Simulation summary

crystal & system & method & remark & result \\
\hline
amorphous In-Ga-Zn oxide (In:Ga:Zn = 3:1:1) & O atom (bonded to 3 In at 2.03 to 2.11 Å), defect-free, quenched sample 3 & HSE06 on r²SCAN geometries & such values missed their lab check; a learned potential made the glass & ¹⁷O quadrupole coupling constant (C_Q) 5.31 MHz \\
amorphous 4:1:1 indium-gallium-zinc oxide & O atom (bonded to 4 In; 2.92 Å from the defect) at interstitial H (charge +1; as a hydroxyl; nearest metals In at 2.7 Å, Ga at 2.7 Å, In at 2.7 Å, In at 2.8 Å and In at 2.9 Å) & HSE06 on r²SCAN geometries & such values missed their lab check; a learned potential made the glass & ¹⁷O quadrupole coupling constant (C_Q) 1.19 MHz \\
underdense amorphous InGaZnO$_4$ of density 5.53 g/cm³ & O atom (bonded to 1 In and 2 Ga; 2.65 Å from the defect) at an O vacancy holding one H (charge +1; as H on metal; the missing O was bonded to 2 In and 1 Ga; nearest metals Ga at 2.0 Å, In at 2.1 Å, In at 2.7 Å, Ga at 3.0 Å and Zn at 3.3 Å) & r²SCAN & such values missed their lab check; a learned potential made the glass & ¹⁷O quadrupole coupling constant (C_Q) 5.54 MHz; quadrupole asymmetry parameter η 0.17 \\
amorphous Ga2O3 & O atom (bonded to 3 Ga; 2.84 Å from the defect) at an O vacancy holding one H (charge -1; as H on metal; the missing O was bonded to 4 Ga; nearest metals Ga at 1.2 Å, Ga at 1.5 Å, Ga at 3.2 Å, Ga at 3.4 Å and Ga at 3.4 Å) & HSE06 on r²SCAN geometries & such values missed their lab check; a learned potential made the glass; metals trap two of the electrons, and in HSE06 such forms are almost never as stable as charge +1 & ¹⁷O quadrupole coupling constant (C_Q) 5.79 MHz \\
amorphous In$_2$O$_3$ & O atom (bonded to 4 In at 2.07 to 2.28 Å), melt-quench model no. 4, without defects & r²SCAN with semicore states & such values missed their lab check; a learned potential made the glass & ¹⁷O quadrupole coupling constant (C_Q) 3.40 MHz \\
amorphous 3:2:1 indium-gallium-zinc oxide & O atom (bonded to 3 In and 1 Ga; 2.72 Å from the defect) at an O vacancy (charge 0; the missing O was bonded to 2 In and 2 Ga; nearest metals In at 1.9 Å, Ga at 2.2 Å, In at 2.3 Å, Ga at 2.4 Å and In at 2.9 Å) & HSE06 on r²SCAN geometries & such values missed their lab check; a learned potential made the glass & ¹⁷O quadrupole coupling constant (C_Q) 1.69 MHz \\
amorphous In-Ga-Zn oxide (In:Ga:Zn = 2:1:1) & O atom (bonded to 3 In; 2.71 Å from the defect) at an O vacancy holding one H (charge -1; as H on metal; the missing O was bonded to 2 In and 2 Zn; nearest metals Zn at 1.5 Å, Zn at 2.1 Å, In at 2.5 Å, In at 2.5 Å and In at 2.9 Å) & HSE06 on r²SCAN geometries & such values missed their lab check; a learned potential made the glass; it may ionize in a larger cell; metals trap two of the electrons, and in HSE06 such forms are almost never as stable as charge +1; includes a lasting rearrangement of the glass & ¹⁷O quadrupole coupling constant (C_Q) 5.38 MHz \\
gallium zinc oxide (amorphous, 2 Ga per 1 Zn) & O atom (bonded to 3 Ga at 1.90 to 2.00 Å), melt-quench model no. 1, without defects & r²SCAN & such values missed their lab check; a learned potential made the glass & ¹⁷O quadrupole coupling constant (C_Q) 6.79 MHz; quadrupole asymmetry parameter η 0.45 \\
amorphous 4:2:3 indium-gallium-zinc oxide & O atom (bonded to 3 In at 2.08 to 2.09 Å), melt-quench model no. 5, without defects & r²SCAN with semicore states & such values missed their lab check; a learned potential made the glass & ¹⁷O quadrupole coupling constant (C_Q) 4.93 MHz \\
indium zinc oxide (amorphous, 1 In per 1 Zn) & O atom (bonded to 3 Zn at 1.93 to 1.97 Å), melt-quench model no. 1, without defects & r²SCAN with semicore states & such values missed their lab check; a learned potential made the glass & ¹⁷O quadrupole coupling constant (C_Q) 4.48 MHz \\
amorphous 5:1:6 indium-gallium-zinc oxide & O atom (bonded to 1 In and 3 Zn; 3.82 Å from the defect) at interstitial H (charge -1; as a hydroxyl; nearest metals Zn at 2.5 Å, In at 2.6 Å, In at 2.6 Å, Ga at 2.7 Å and Zn at 2.9 Å) & HSE06 on r²SCAN geometries & such values missed their lab check; a learned potential made the glass; it may ionize in a larger cell; metals trap two of the electrons, and in HSE06 such forms are almost never as stable as charge +1 & ¹⁷O quadrupole coupling constant (C_Q) 1.28 MHz \\
amorphous 1:3:2 indium-gallium-zinc oxide & O atom (bonded to 2 Ga and 1 Zn; 2.35 Å from the defect) at interstitial H (charge +1; as a hydroxyl; nearest metals Ga at 2.4 Å, Zn at 2.5 Å, Zn at 2.8 Å, Zn at 2.9 Å and Zn at 2.9 Å) & LAK on r²SCAN geometries & such values missed their lab check; a learned potential made the glass & ¹⁷O quadrupole coupling constant (C_Q) 4.01 MHz \\
amorphous 2:1:3 indium-gallium-zinc oxide & O atom (bonded to 2 In and 2 Zn at 2.04 to 2.15 Å), melt-quench model no. 2, without defects & r²SCAN with semicore states & such values missed their lab check; a learned potential made the glass & ¹⁷O quadrupole coupling constant (C_Q) -2.79 MHz \\
amorphous 1:2:1 indium-gallium-zinc oxide & O atom (bonded to 1 In, 2 Ga and 1 Zn at 1.84 to 2.30 Å), melt-quench model no. 1, without defects & r²SCAN with semicore states & such values missed their lab check; a learned potential made the glass; the sign means little, as η is near 1 & ¹⁷O quadrupole coupling constant (C_Q) 3.70 MHz \\
indium gallium oxide (amorphous, 1 In per 2 Ga) & O atom (bonded to 1 In and 2 Ga; 3.11 Å from the defect) at an O vacancy holding two H (charge +2; as one H on metal and a hydroxyl; the missing O was bonded to 1 In and 2 Ga; nearest metals Ga at 1.8 Å, In at 2.1 Å, Ga at 2.2 Å, In at 3.3 Å and Ga at 3.6 Å) & r²SCAN & such values missed their lab check; a learned potential made the glass; the structure isn't a minimum in HSE06 & ¹⁷O quadrupole coupling constant (C_Q) 6.07 MHz; quadrupole asymmetry parameter η 0.10 \\
indium gallium oxide (amorphous, 1 In per 5 Ga) & O atom (bonded to 1 In and 2 Ga; 3.43 Å from the defect) at interstitial H (charge -1; as a hydroxyl; nearest metals Ga at 2.4 Å, Ga at 2.4 Å, In at 2.5 Å, In at 2.6 Å and Ga at 3.0 Å) & HSE06 on r²SCAN geometries & such values missed their lab check; a learned potential made the glass; metals trap two of the electrons, and in HSE06 such forms are almost never as stable as charge +1 & ¹⁷O quadrupole coupling constant (C_Q) 4.63 MHz \\